With B2GP-PLYP-D3(BJ)//ωB97X-D3(BJ), we obtain for the gas-phase dissociation GeHEt → GeEt + H (remark: not checked against measurements) a bond cleavage energy at 0 K of 2.83 eV.
With B2GP-PLYP-D3(BJ)//ωB97X-D3(BJ), we obtain for TaO(NH2)3(g) dissociating to TaO(NH2)2(g) and NH2(g) (remark: not checked against measurements) a bond cleavage energy at 0 K of 4.48 eV.
With ωB97M-V//ωB97X-D3(BJ), we obtain for the gas-phase dissociation HNEtMe → CH2NHMe + CH3 (parent molecule: ethylmethylamine) (remark: not checked against measurements) a bond cleavage energy at 0 K of 3.44 eV.
With B2GP-PLYP-D3(BJ)//ωB97X-D3(BJ), we obtain for the gas-phase dissociation Ru(MeCp)(NH2) → Ru(NH2) + MeCp (remark: not checked against measurements) a bond cleavage energy at 0 K of 4.84 eV.
With r²SCAN-D4//ωB97X-D3(BJ), we obtain for H atom loss from gaseous SnHI3 to form SnI3 (remark: not checked against measurements) a bond cleavage energy at 0 K of 2.50 eV.
Calculations on the gas-phase dissociation SiH2(OSiMe3) → SiH2 + OSiMe3 with r²SCAN-D4//ωB97X-D3(BJ) (remark: not checked against measurements) yield a bond cleavage energy at 0 K of 4.64 eV.
Calculations on the gas-phase dissociation AlMe(AsH3) → AlMe + AsH3 with PBE0-D3(BJ)//ωB97X-D3(BJ) (remark: not checked against measurements) yield a bond cleavage energy at 0 K of 0.14 eV.
Calculations on the gas-phase dissociation MoCl5(OMe2) → MoCl4(OMe2) + Cl with r²SCAN-D4//ωB97X-D3(BJ) (remark: not checked against measurements) yield a bond cleavage energy at 0 K of 2.06 eV.
Calculations on the gas-phase dissociation AlHMe → AlMe + H with CCSD(T)//ωB97X-D3(BJ) (remark: not checked against measurements) yield a bond cleavage energy at 0 K of 1.93 eV.
With r²SCAN-D4//ωB97X-D3(BJ), we obtain for InF3(C2H4)(g) dissociating to InF3(g) and C2H4(g) (remark: not checked against measurements) a bond cleavage energy at 0 K of 0.80 eV.
With PBE0-D3(BJ)//ωB97X-D3(BJ), we obtain for Cl atom loss from gaseous NiOCl to form NiO (remark: not checked against measurements) a bond cleavage energy at 0 K of 3.68 eV.
Calculations on the gas-phase dissociation AuMe(N2) → Au(N2) + CH3 with r²SCAN-D4//ωB97X-D3(BJ) (remark: not checked against measurements; a ligand is only loosely held, with no true bond) yield a bond cleavage energy at 0 K of 3.40 eV.
With PBE0-D3(BJ)//ωB97X-D3(BJ), we obtain for Cl atom loss from gaseous CrCl2 to form CrCl (remark: not checked against measurements) a bond cleavage energy at 0 K of 3.75 eV.
Calculations on H atom loss from gaseous AlH(NH3) to form Al(NH3) with r²SCAN-D4//ωB97X-D3(BJ) (remark: not checked against measurements; a structure keeps a stray imaginary mode) yield a bond cleavage energy at 0 K of 2.95 eV.
Calculations on F atom loss from gaseous C5F12 to form CF3CF2CF2CF2CF2 (parent molecule: perfluoropentane) with r²SCAN-D4//ωB97X-D3(BJ) (remark: not checked against measurements) yield a bond cleavage energy at 0 K of 5.14 eV.
With B2GP-PLYP-D3(BJ)//ωB97X-D3(BJ), we obtain for the gas-phase dissociation SnMe2(OMe)2 → SnMe(OMe)2 + CH3 (remark: not checked against measurements) a bond cleavage energy at 0 K of 2.83 eV.
Calculations on Nb(OH)4(g) dissociating to Nb(OH)3(g) and OH(g) with CCSD(T)//ωB97X-D3(BJ) (remark: not checked against measurements; a ground state's spin is unsure) yield a bond cleavage energy at 0 K of 4.40 eV.
Calculations on the gas-phase dissociation ScOBr → ScBr + O with ωB97M-V//ωB97X-D3(BJ) (remark: not checked against measurements; a ground state's spin is unsure) yield a bond cleavage energy at 0 K of 7.05 eV.
With B2GP-PLYP-D3(BJ)//ωB97X-D3(BJ), we obtain for the separation of gas-phase La(SH) into neutral La and SH fragments (remark: not checked against measurements; spin-contaminated; an atom's spin-orbit lowering may be too small) a bond cleavage energy at 0 K of 3.91 eV.
Calculations on the gas-phase dissociation SiHMeCl2 → SiMeCl2 + H with ωB97M-V//ωB97X-D3(BJ) (remark: not checked against measurements) yield a bond cleavage energy at 0 K of 3.96 eV.
Calculations on the gas-phase dissociation InCl2(dmae) → InCl2 + dmae (dmae: 2-dimethylaminoethoxo) with r²SCAN-D4//ωB97X-D3(BJ) (remark: not checked against measurements) yield a bond cleavage energy at 0 K of 3.57 eV.
Calculations on the gas-phase dissociation NbO(OH)3 → Nb(OH)3 + O with r²SCAN-D4//ωB97X-D3(BJ) (remark: not checked against measurements; a ground state's spin is unsure) yield a bond cleavage energy at 0 K of 8.26 eV.
Calculations on Ni(CO)4(g) dissociating to Ni(CO)3(g) and CO(g) with CCSD(T)//ωB97X-D3(BJ) (remark: not checked against measurements) yield a bond cleavage energy at 0 K of 1.31 eV.
With CCSD(T)//ωB97X-D3(BJ), we obtain for the gas-phase dissociation Zr(NEt2) → Zr + NEt2 (remark: not checked against measurements; a ground state's spin is unsure; an atom's spin-orbit lowering may be too small) a bond cleavage energy at 0 K of 3.60 eV.
Calculations on the gas-phase dissociation InH2(NHMe) → InH(NHMe) + H with PBE0-D3(BJ)//ωB97X-D3(BJ) (remark: not checked against measurements) yield a bond cleavage energy at 0 K of 2.93 eV.
Calculations on I atom loss from gaseous CH2FI to form CH2F with ωB97M-V//ωB97X-D3(BJ) (remark: not checked against measurements) yield a bond cleavage energy at 0 K of 2.20 eV.
With B2GP-PLYP-D3(BJ)//ωB97X-D3(BJ), we obtain for the gas-phase dissociation AlHMe → AlH + CH3 (remark: not checked against measurements) a bond cleavage energy at 0 K of 1.94 eV.
Calculations on SeCl → Se + Cl (gas phase) with PBE0-D3(BJ)//ωB97X-D3(BJ) (remark: not checked against measurements) yield a bond cleavage energy at 0 K of 2.82 eV.
With B2GP-PLYP-D3(BJ)//ωB97X-D3(BJ), we obtain for the gas-phase dissociation InMe2(CH2Ph) → InMe2 + CH2Ph (remark: not checked against measurements; spin-contaminated) a bond cleavage energy at 0 K of 2.40 eV.
Calculations on I atom loss from gaseous SiHBrI2 to form SiHBrI with B2GP-PLYP-D3(BJ)//ωB97X-D3(BJ) (remark: not checked against measurements) yield a bond cleavage energy at 0 K of 2.99 eV.
With PBE0-D3(BJ)//ωB97X-D3(BJ), we obtain for the gas-phase dissociation Te(iPr)Cl → TeCl + iPr (remark: not checked against measurements) a bond cleavage energy at 0 K of 2.05 eV.
Calculations on the gas-phase dissociation WH2 → WH + H with CCSD(T)//ωB97X-D3(BJ) (remark: not checked against measurements) yield a bond cleavage energy at 0 K of 2.82 eV.